{"formula": "monoclinic ZrO2", "sg": "No. 14", "case": "Co-for-Zr substitution, charge 0, spin 5/2, about C1 symmetry, nucleus: Co with 6 O at 1.84 to 2.15 Å, part of the defect and with the most spin", "xc": "HSE06 hybrid DFT", "remark": "transition-metal guests' couplings missed their lab check; the orbital term is left out, and may be large", "⁵⁹Co principal A value of smallest magnitude [MHz]": -58.4, "principal component of A(⁵⁹Co) with intermediate magnitude [MHz]": -156, "cobalt-59 hyperfine interaction tensor eigenvalue of greatest magnitude [MHz]": -177, "core-polarisation part of A_iso(⁵⁹Co) [MHz]": -167}